Simulation summary

* ordered In₀.₅Ga₀.₃₇₅Al₀.₁₂₅N (space group No. 6): PBE hole effective mass (harmonic mean over directions) 0.224 m₀
* ordered In₀.₅Ga₀.₅P₀.₅As₀.₅ (space group No. 25), +0.75% (001) biaxial strain: PBE unit-cell parameter a 4.142 Å, cell length b 4.169 Å, c lattice constant 5.839 Å, theoretical density 4.783 g/cm^3, mean distance to the closest neighbouring atom 2.493 Å, distance from indium to the closest atom in its first coordination shell 2.578 Å
* HfSiC2 (space group P3m1): PBE (remark: doubtful: it includes the strain energy of another functional's geometry) ΔEf -0.10 eV/atom
* ordered Ga₀.₇₅Al₀.₂₅As (space group No. 1), Cm site ordering, fraction of unlike pairs = 42%: PBEsol energy per atom referenced to the Pm atomic arrangement -0.091 meV per atom